{"compound": "LaAlSe3", "space_group": "R-3c", "method": "HSE06", "enthalpy of formation [eV/atom]": -1.51}